Computed values

alpha-gallium mononitride, Si on the Ga site next to Be on the Ga site (Si_Ga–Be_Ga), charge 0, atom: N with 1 Si at 1.75 Å, 2 Ga at 1.98 Å and 1 Be at 2.02 Å, 1.8 Å from the defect; PBEsol ΔSCF on r²SCAN geometries (remark: such values missed their lab check); N 1s core-level shift relative to the perfect crystal -0.01 eV
HfO₂(001) (monoclinic, hydroxylated, bridging OH at 7.6 nm⁻²), N atom (in C11H24N3Zr; bonded to 2 C and Zr, and to Hf of the surface) of reacted ZrCp(NMe2)3 (turned into C11H24N3Zr (with H from the slab, on Hf and O)), surface concentration Γ = 0.95 nm⁻²; PBEsol ΔSCF on r²SCAN+rVV10 geometries (remark: not checked against measurements; other products may be lower); ΔEB(N 1s) referenced to the mean of 3 N atoms bonded to 2 C and Zr in gas-phase CpZr(NMe2)3 0.10 eV
stack of HfO₂ (monoclinic, (010) orientation) between TiN(001) electrodes with its oxygen content raised by 7.5 atoms/nm², N atom (bonded to 1 N at 1.40 Å and 3 Ti at 2.00 to 2.08 Å; bonded to the added N; in the electrode's outer plane) at interstitial N (in the electrode's outer plane) in a stack; r²SCAN ΔSCF (remark: atoms' shifts narrowly missed their lab check; one small model of the interface; includes a wider rearrangement of the stack); XPS binding-energy shift of N 1s from the same atom's defect-free value 1.18 eV
2H-aluminium nitride, native N interstitial next to Zr on the Al site (Nᵢ–Zr_Al), charge -2, atom: N with 5 Al at 1.94 to 2.05 Å, 1 Zr at 2.12 Å and 3 N at 2.28 to 2.31 Å, part of the defect; PBEsol ΔSCF on r²SCAN geometries (remark: such values missed their lab check); N 1s core-level shift relative to the perfect crystal -2.89 eV
Si₃N₄/Al₀.₂₅Ga₀.₇₅N structure with polar interfaces, N atom (bonded to 2 Si at 1.73 to 1.74 Å and 1 Ga at 1.88 Å; 0.0 Å from the defect's centre; 1.1 Å into the amorphous Si3N4 from the interface at the metal face (0001) of Al0.25Ga0.75N) at an N dangling bond (backed by two Si and one Ga) (charge -1; 1.1 Å into the amorphous Si3N4 from the interface at the metal face (0001) of Al0.25Ga0.75N) in a stack; r²SCAN ΔSCF on HSE06 geometries (remark: atoms' shifts narrowly missed their lab check; one small model of the interface; includes this model's interface dipole); N 1s binding energy shift referenced to the average in the interior of defect-free Al₀.₂₅Ga₀.₇₅N -1.48 eV
Cl-terminated Si(100)-(2×1) (one Cl per dimer atom), N atom (in C6H18AlN3; bonded to 2 C and Al, and to Si of the surface) of reacted Al(NMe2)3 (turned into C6H18AlClN3 (with Cl from the slab, on Si)), surface concentration Γ = 0.85 nm⁻²; r²SCAN ΔSCF on r²SCAN+rVV10 geometries (remark: not checked against measurements; other products may be lower); N 1s core-level shift (CLS) with respect to nitrogen bonded to 2 C and one Al in the free tris(dimethylamido)aluminium molecule 1.13 eV; initial-state part of the N 1s shift (relative to N bonded to 2 C and Al in gaseous Al(NMe2)3) 3.08 eV; final-state (screening) part of the N 1s shift (relative to N bonded to 2 C and Al in gaseous Al(NMe2)3) -1.95 eV
silanol-terminated SiO₂ (α-cristobalite, (101) face) with 4.9 single ≡Si–OH sites per nm², N atom (in C9H17N2O3Zr; bonded to 2 C and Zr; one of 2 alike) of the adsorbed product of the step O-Zr(C5H5)(NMe2)2* + O3 → O-Zr(NMe2)2(C5H5O3)* (earlier: ZrCp(NMe2)3 binds at O-H and loses NMe2 as HNMe2), surface concentration Γ = 0.61 nm⁻²; HSE06 ΔSCF on r²SCAN+rVV10 geometries (remark: not checked against measurements; the product may have lower forms); ΔEB(N 1s) referenced to the mean of 3 N atoms bonded to 2 C and Zr in gas-phase CpZr(NMe2)3 0.47 eV
clean (111) surface of aluminum, N atom (bonded to 2 C and Sn; one of 2 alike) of intact adsorbed Sn(NMe2)4, surface concentration Γ = 0.91 nm⁻²; r²SCAN ΔSCF on r²SCAN+rVV10 geometries (remark: not checked against measurements; partly dissociated, with a bond stretched by over 18%; at best metastable, as a reacted form is lower; a charge-transfer final state, so the main line may lie higher); vacuum-referenced N 1s binding-energy shift (using the adsorbate-free surface work function) relative to N bonded to 2 C and Sn in gaseous Sn(NMe2)4 -1.67 eV; final-state (screening) part of the N 1s shift (relative to N bonded to 2 C and Sn in gaseous Sn(NMe2)4, after adding the adsorbate-free surface's work function) -1.83 eV
Si₃N₄-on-silicon system with (001) substrate orientation, N atom (bonded to 3 Si at 1.76 to 1.86 Å; 5.2 Å from the defect's centre; 0.1 Å into the amorphous Si3N4 from the interface) at interstitial H (charge +1; 0.4 Å into the Si from the interface) in a stack; HSE06 ΔSCF (remark: atoms' shifts narrowly missed their lab check; one small model of the interface); EB − ⟨EB⟩ for N 1s (average taken inside the amorphous Si₃N₄ without the defect) -0.02 eV
hydroxylated monoclinic ZrO2(-111), with 4.5 bridging OH per nm², N atom (bonded to N and C) of intact adsorbed benzotriazole, coverage 0.75 per nm²; r²SCAN ΔSCF on r²SCAN+rVV10 geometries (remark: not checked against measurements; at best metastable, as a reacted form is lower; a bond of the surface opens); core-level N 1s binding-energy shift (relative to N bonded to N and C in gaseous benzotriazole) -0.76 eV; initial-state part of the N 1s shift (relative to N bonded to N and C in gaseous benzotriazole) 0.51 eV; final-state (screening) part of the N 1s shift (relative to N bonded to N and C in gaseous benzotriazole) -1.27 eV
clean (111) surface of iridium, N atom (bonded to 2 C and Zr, and to Ir of the surface; one of 2 alike) of intact adsorbed Zr(NEtMe)4, surface concentration Γ = 0.63 nm⁻²; r²SCAN ΔSCF on r²SCAN+rVV10 geometries (remark: not checked against measurements); core-level N 1s binding-energy shift (relative to N bonded to 2 C and Zr in gaseous Zr(NEtMe)4, after adding the adsorbate-free surface's work function) 0.71 eV; initial-state part of the N 1s shift (relative to N bonded to 2 C and Zr in gaseous Zr(NEtMe)4, after adding the adsorbate-free surface's work function) 3.05 eV; final-state (screening) part of the N 1s shift (relative to N bonded to 2 C and Zr in gaseous Zr(NEtMe)4, after adding the adsorbate-free surface's work function) -2.34 eV
(0001) surface of 4H-SiC with every top-layer Si atom terminated by a single OH, N atom (bonded to 2 C and Zr; accepting an H bond from O; one of 4 alike) of intact adsorbed Zr(NMe2)4, surface concentration Γ = 1.02 nm⁻²; PBEsol ΔSCF on r²SCAN+rVV10 geometries (remark: not checked against measurements; an idealized termination; at best metastable, as a reacted form is lower); change in N 1s binding energy from that of N bonded to 2 C and Zr in tetrakis(dimethylamino)zirconium vapour -0.21 eV
hydroxylated (0001) surface of α-Al₂O₃ with a bridging OH density of 15.3 nm⁻², N atom (in C9H24N3Zr; bonded to 2 C and Zr; accepting an H bond from O; one of 3 alike) of the adsorbed product of the step O-H* + Zr(NEtMe)4 → O-Zr(NEtMe)3* + HNEtMe, surface concentration Γ = 0.73 nm⁻²; PBEsol ΔSCF on r²SCAN+rVV10 geometries (remark: not checked against measurements; the product may have lower forms); N 1s binding energy shift relative to N bonded to 2 C and Zr in gas-phase TEMAZ -1.38 eV
β-trisilicon tetranitride, Mg on the Si site next to Mg on the Si site (Mg_Si–Mg_Si), charge -2, atom: N with 1 N at 1.58 Å, 1 Si at 1.76 Å and 2 Mg at 2.03 to 2.04 Å, 2.0 Å from the defect; PBEsol ΔSCF on r²SCAN geometries (remark: such values missed their lab check); N 1s core-level shift relative to the same site in the perfect crystal -0.29 eV; N 1s core-level shift with respect to the site-averaged pristine bulk value -0.58 eV
Ru(0001) fully covered with fcc-site H, N atom (bonded to 2 H and C, and to Ru of the surface) of intact adsorbed MeNH2, surface concentration Γ = 0.99 nm⁻²; PBEsol ΔSCF on r²SCAN+rVV10 geometries (remark: not checked against measurements); core-level N 1s binding-energy shift (relative to N bonded to 2 H and C in gaseous MeNH2, after adding the adsorbate-free surface's work function) -0.46 eV
TiN(001)/m-ZrO₂(010)/TiN(001) stack, N atom (bonded to 5 Ti at 2.03 to 2.20 Å; 2.9 Å from the defect's centre; in the electrode's outer plane) at O on N's site (in the electrode's outer plane) in a stack; PBEsol ΔSCF on r²SCAN geometries (remark: atoms' shifts narrowly missed their lab check; one small model of the interface; the stack has a lower, rebuilt form; the stack's own moments are left out); XPS binding-energy shift of N 1s from the same atom's defect-free value -0.06 eV; initial-state contribution to the N 1s core-level shift relative to the same atom without the defect -0.06 eV; N 1s chemical shift due to final-state effects, relative to the same atom in the defect-free system 0.00 eV
Al₂O₃/GaN(0001) stack, N atom (bonded to 3 Ga at 1.84 Å; 2.1 Å from the defect's centre; 6.1 Å into the GaN from the interface at the N face (000-1) of GaN) at a Ga vacancy (charge -3; 6.1 Å into the GaN from the interface at the Ga face (0001) of GaN) in a stack; HSE06 ΔSCF (remark: atoms' shifts narrowly missed their lab check; one small model of the interface; the glass has partly ordered); XPS binding-energy shift of N 1s from the same atom's defect-free value -2.60 eV
SiO₂/4H-SiC(11-20) structure after nitridation, N atom (bonded to 3 Si at 1.75 to 1.77 Å; 5.1 Å from the defect's centre; 0.9 Å into the 4H-SiC from the interface) at interstitial H (charge -1; 3.5 Å into the amorphous SiO2 from the interface) in a stack; r²SCAN ΔSCF on HSE06 geometries (remark: atoms' shifts narrowly missed their lab check; one small model of the interface); XPS binding-energy shift of N 1s from the same atom's defect-free value -0.34 eV
clean MgO(100), N atom (bonded to C and W, and to Mg of the surface) of intact adsorbed W(NtBu)2(NMe2)2, surface concentration Γ = 0.57 nm⁻²; PBEsol ΔSCF on r²SCAN+rVV10 geometries (remark: not checked against measurements); core-level N 1s binding-energy shift (relative to N bonded to C and W in gaseous W(NtBu)2(NMe2)2) -0.12 eV
Si₃N₄/GaN structure with polar interfaces, N atom (bonded to 1 H at 1.02 Å and 2 Si at 1.69 to 1.72 Å; 2.8 Å from the defect's centre; 2.8 Å into the amorphous Si3N4 from the interface at the Ga face (0001) of GaN) at an N dangling bond (backed by two Si and one Ga) (charge -1; 1.1 Å into the amorphous Si3N4 from the interface at the Ga face (0001) of GaN) in a stack; HSE06 ΔSCF (remark: atoms' shifts narrowly missed their lab check; one small model of the interface; includes this model's interface dipole); N 1s binding energy shift referenced to the average in the interior of defect-free GaN -0.32 eV
clean (110) surface of tungsten, N atom (bonded to 2 C and Zr, and to W of the surface; one of 3 alike) of intact adsorbed Zr(NMe2)4, surface concentration Γ = 0.88 nm⁻²; PBEsol ΔSCF on r²SCAN+rVV10 geometries (remark: not checked against measurements; at best metastable, as a reacted form is lower); N 1s binding energy plus the adsorbate-free surface's work function, minus the 1s binding energy of N bonded to 2 C and Zr in gas-phase Zr(NMe2)4 0.71 eV
hydroxylated anatase TiO2(001), with 4.7 terminal OH per nm², N atom (in C6H18N3Zr; bonded to 2 C and Zr) of the adsorbed product of the step O-H* + Zr(NMe2)4 → O-Zr(NMe2)3* + HNMe2, coverage 0.78 per nm²; r²SCAN ΔSCF on r²SCAN+rVV10 geometries (remark: not checked against measurements; the real surface's full reconstruction is left out; the product may have lower forms); change in N 1s binding energy from that of N bonded to 2 C and Zr in tetrakis(dimethylamino)zirconium vapour 0.17 eV; initial-state N 1s binding-energy shift vs. N bound to 2 C and Zr in Zr(NMe2)4(g) 1.28 eV; relaxation contribution to the N 1s BE shift relative to N bonded to 2 C and Zr in the free Zr(NMe2)4 molecule -1.11 eV
clean (111) surface of rhodium, N atom (bonded to H and 2 C, and to Rh of the surface) of intact adsorbed HNEt2, surface concentration Γ = 1.01 nm⁻²; RPBE ΔSCF on r²SCAN+rVV10 geometries (remark: not checked against measurements); core-level N 1s binding-energy shift (relative to N bonded to H and 2 C in gaseous HNEt2, after adding the adsorbate-free surface's work function) 0.21 eV
amorphous InGaZnO₄ bearing 6.9 OH groups per square nanometer, N atom (bonded to H, C and Si, and to Ga of the surface) of intact adsorbed SiH2(NHtBu)2, surface concentration Γ = 0.43 nm⁻²; PBEsol ΔSCF on r²SCAN+rVV10 geometries (remark: not checked against measurements; one small patch, and a learned potential made the glass; the surface is metastable, as it has a lower form; a bond of the surface opens); core-level N 1s binding-energy shift (relative to N bonded to H, C and Si in gaseous SiH2(NHtBu)2) 0.06 eV